Calculations on the Mössbauer signal from 119Sn nuclei in Nb<sub>3</sub>VSn<sub>2</sub>C<sub>2</sub> (niobium vanadium tin carbide) in P3m1 with DFT-r2SCAN yield a mean isomer shift δ with respect to CaSnO<sub>3</sub> or SnO<sub>2</sub> of 1.99 mm/s. Calculations on Rb4Tl2S5 in P-1 with r2SCAN+rVV10 yield a centre of gravity of the occupied S 3p states with respect to the top of the valence band of -1.20 eV. With r2SCAN+rVV10 shifted to the HSE06 gap, we obtain for HfCl<sub>2</sub>F<sub>2</sub> in P2/c a long-wavelength index of refraction of 1.68, an ion-clamped dielectric constant of 2.82, an optical constant n at 589 nm of 1.70, a static electronic birefringence of 0.190, a Δn at 589 nm of 0.210 and a constringence of 39. Calculations on the Ta-Nb-Pt compound TaNb<sub>14</sub>Pt in Cmmm with DFT-r2SCAN yield an ε<sub>2</sub>^inter(3 eV) of 18 and an ε<sub>2</sub>^inter(5 eV) of 18.